| crystal | space group | theory | result |
|---|---|---|---|
| Ca4Ga3Pt | No. 25 | r2SCAN | calculated band gap 0.00 eV |
| K2PuTe4Ti | No. 10 | r²SCAN+rVV10 shifted to the HSE06 gap | long-wavelength refractive index 2.73; optical permittivity ε_opt 7.47; refractive index at a wavelength of 589 nm 2.84; long-wavelength Δn 0.575; birefringence (λ = 589 nm) 0.415; absorption threshold for vertical transitions at α = 1 μm⁻¹ 1.38 eV |
| Fe2Nb2O7 | No. 12 | r²SCAN+U | d ln M/d ln V 0.05; inverse volume compressibility 87.4 GPa |
| Au2GeMgSr | No. 44 | r2SCAN | CIE 1976 lightness 79; CIELAB red-green coordinate a* -2; b* 5; C*ab 6 |